Simulation summary

Q: What does r2SCAN give for monoclinic Zn4Co2Ho3 (C2/m)?
A: The total moment (4f moments not included) is 0.00 μB per formula unit.

Q: What does r²SCAN+rVV10 give for rhombohedral UTm3Tl3S8 (R-3m)?
A: The total moment (4f moments not included) is 0.00 μB per formula unit.

Q: What does r2SCAN give for tetragonal AgFe13Pr6 (I4/mcm)?
A: The total moment (4f moments not included) is 0.00 μB per formula unit.

Q: What does r²SCAN+U give for trigonal FeHoTeO6 (P-31c)?
A: The total moment (4f moments not included) is 0.00 μB per formula unit.

Task: estimate the r2SCAN result for cubic AuNi4Tb (F-43m).
Answer: total moment (4f moments not included) 1.39 μB per formula unit, magnetic polarization J with 4f moments omitted 0.20 T and P(EF) in % without 4f magnetic moments -71

Q: What does r²SCAN+U give for Ho2Cu(SO4)2(TeO3)2 (P-1)?
A: The total moment (4f moments not included) is 0.00 μB per formula unit.

Task: estimate the r2SCAN result for Tb3Co3Ga (Cmcm).
Answer: total moment (4f moments not included) 2.95 μB per formula unit, magnetic polarization J with 4f moments omitted 0.26 T and P(EF) in % without 4f magnetic moments -6

Q: What does r2SCAN give for tetragonal FePr2BaS5 (I4/mcm)?
A: The total moment (4f moments not included) is 0.00 μB per formula unit.

Task: estimate the r²SCAN+U+rVV10 result for monoclinic MnPm2Cl8 (C2/m).
Answer: total moment (4f moments not included) 5 μB per formula unit and magnetic polarization J with 4f moments omitted 0.21 T

Task: estimate the r2SCAN result for hexagonal Ga3CoNd8 (P63mc).
Answer: total moment (4f moments not included) 0.05 μB per formula unit, magnetic polarization J with 4f moments omitted 0.002 T and P(EF) in % without 4f magnetic moments 43

Task: estimate the r2SCAN result for hexagonal Co3HoB2 (P6/mmm).
Answer: total moment (4f moments not included) 0.00 μB per formula unit

Task: estimate the r2SCAN result for cubic Dy2Ru2O7 (dysprosium ruthenate) (Fd-3m).
Answer: total moment (4f moments not included) 0.00 μB per formula unit

Task: estimate the r²SCAN+U result for tetragonal NiNdO2 (P4/mmm).
Answer: total moment (4f moments not included) 0.00 μB per formula unit

Q: What does r2SCAN give for Er5Ru2O12 (C2/m)?
A: The total moment (4f moments not included) is 0.00 μB per formula unit.

Task: estimate the r²SCAN+U result for triclinic MoNdBa2O6 (P-1).
Answer: total moment (4f moments not included) 0.00 μB per formula unit

Task: estimate the r2SCAN result for Dy3Mn3Ga2Si (P-62m).
Answer: total moment (4f moments not included) 0.00 μB per formula unit